AgAu2Zn2 (P4/mbm), Au-197 Moessbauer spectrometry by r²SCAN -> ΔE_Q(Au) 0.84 mm/s, gold electric field gradient (V_zz) 7.89 ×10²¹ V/m², Au-site field-gradient asymmetry parameter 0.01
Sc4AuGeO (Cmcm), Au-197 Moessbauer spectrometry by r²SCAN -> ΔE_Q(Au) 2.75 mm/s, gold electric field gradient (V_zz) 25.8 ×10²¹ V/m², Au-site field-gradient asymmetry parameter 0.16